RuF4–F bond-breaking step RuF5* → RuF4* + F* on Al-terminated RuAl(100) with 5.6 CH3 nm⁻² preadsorbed, periodic surface cell of 1.07 square nanometres | r2SCAN+rVV10//rev-vdW-DF2 (remark: the same calculation in rev-vdW-DF2 missed its lab check on clean surfaces' barriers; the layer rearranges into a higher form than its reference, and a lower one may exist) | forward activation barrier from the adsorbed reactant: 0.69 eV | activation energy of the reverse reaction from the separately adsorbed products: 2.33 eV | difference in gas-referenced transition-state energy between the covered and clean surfaces (covered − clean): 1.43 eV
reaction Mo((CH3)3CN)2(N(CH3)2)2* → Mo((CH3)3CN)2(CH3NCH2)(N(CH3)2)* + H* on Mo(110) precovered with 14.3 Si per nm², periodic surface cell of 1.75 square nanometres | rev-vdW-DF2 (remark: this method missed its lab check on clean surfaces' barriers; an adsorbed state may be short-lived) | forward activation barrier from the adsorbed reactant: 1.70 eV